[DFT-HSE06] orthorhombic GaPd4La (space group Cmmm, No. 65): average DOS within approximately ±0.4 eV of the Fermi level = 0.274 states/eV per atom
[DFT-r2SCAN] Ti13Mo13Si2C24 (space group R3), close pair (remark: doubtful: the cells may differ in a second way, such as a distortion that only some of them made, so their differences needn't come from the stated change): average DOS within approximately ±0.4 eV of the Fermi level = 0.115 states/eV per atom
[HSEsol] WTiC2 (space group Pmm2), neutral Ti-on-W antisite, 32-atom cell: average DOS within approximately ±0.4 eV of the Fermi level = 0.476 states/eV per atom
[DFT-PBEsol] CaRuZn (space group C2/m), Zr substituting for Ca, 1 in 12: average DOS within approximately ±0.4 eV of the Fermi level = 0.665 states/eV per atom
[rev-vdW-DF2] cubic SnCuPdSc (space group F-43m, No. 216), silicon-for-tin substitution, site fraction 1/8: average DOS within approximately ±0.4 eV of the Fermi level = 0.368 states/eV per atom
[DFT-PBEsol] hexagonal InNi3, calcium-for-indium substitution, site fraction 1/6: average DOS within approximately ±0.4 eV of the Fermi level = 1.163 states/eV per atom, total spin moment ms of the cell = 3.457 μB, maximum local spin moment = 0.216 μB
[DFT-PBEsol] paramontroseite VO2, manganese-for-vanadium substitution, with 25% manganese: average DOS within approximately ±0.4 eV of the Fermi level = 0.544 states/eV per atom, spin polarization near EF = 32.07 %, total spin moment ms of the cell = 5.836 μB, maximum local spin moment = 2.572 μB
[r²SCAN+D3(BJ)-ATM] orthorhombic Ga5As3Te3 (space group Pmm2, No. 25), cadmium-for-gallium substitution (next to 3 As and 1 Te), site fraction 1/15: average DOS within approximately ±0.4 eV of the Fermi level = 0.115 states/eV per atom
[DFT-PBEsol] monoclinic Sc4PSe2S (space group P2/m, No. 10): average DOS within approximately ±0.4 eV of the Fermi level = 0.444 states/eV per atom
[r²SCAN+rVV10] hexagonal NiLaP (space group P63/mmc, No. 194): average DOS within approximately ±0.4 eV of the Fermi level = 0.517 states/eV per atom
[HISS] SrLaAuIn (space group F-43m), neutral La-on-In antisite, 32-atom cell: average DOS within approximately ±0.4 eV of the Fermi level = 0.516 states/eV per atom
[MS-PBEl] AlNb2C MAX phase (space group P63/mmc, No. 194), tin-for-aluminum substitution, with 25% tin: average DOS within approximately ±0.4 eV of the Fermi level = 0.406 states/eV per atom